Computed values

Compound  Case  Method  Remark  Bader atomic charge q(Ru) in the electronic ground state [e]  Bader atomic charge q(Ru) in the core-hole final state, hole charge counted [e]
bare, unpassivated (110) RuAl  surface Ru atom (bonded to 6 Al and 4 Ru, and to Cl of the adsorbate; 0.1 Å above the adsorbate-free surface's top heavy atom; one of 2 alike) beside reacted SiCl2 (split into ClSi (on Al and Ru) and Cl (on Al and Ru)), coverage 1.00 per nm²  r2SCAN on r2SCAN+rVV10 geometries  other products may be lower  -1.54  -1.40